Computed values

Formula  System  Functional  Nearest-neighbor distance from the molecule's Cl to surface Ru [Å]  Minimum Hf(molecule)–N(inhibitor) distance [Å]  Nearest-neighbor distance from the molecule's Hf to surface Ru [Å]  Elevation of the precursor's Hf above the highest non-hydrogen atom of the undisturbed layer [Å]  net charge of the adsorbed molecule by Bader charge analysis [e]
bare (0001) face of ruthenium  HfCl4 adsorbed on a full inhibitor layer of p-toluidine (bound by toluidine → C7H8N* + ½ H2; 1.9 per nm²), less one molecule per cell,, supercell area of 1.57 nm²  r2SCAN+rVV10  2.48  2.26  2.61  -0.5  -0.28